DFT results

1. Ag6BrCl5 (P3m1, trigonal): r2SCAN+rVV10 field gradient Vzz (Br) -6.27 ×10²¹ V/m², field gradient's asymmetry (Br) 0.00, quadrupole coupling size (Br) 46.8 MHz, highest NQR line (Br) 23.4 MHz